Compound & Space group & Method & Remark & Result \\
\hline
BaNH & No. 62 & r2SCAN+rVV10 & - & theoretical smallest direct gap 1.86 eV \\
0.6 µm of Al3InP4, doped to 1e15 cm⁻³ & - & VASP (PBE) & an upper limit & base-10 logarithm of the tunnel current density at breakdown -20 A/cm² \\